Computed values

* ordered Sc0.5In0.5N in R-3m, (0001) plane strained biaxially by -1.2%: PBEsol strain normal to the (0001) plane 0.684 %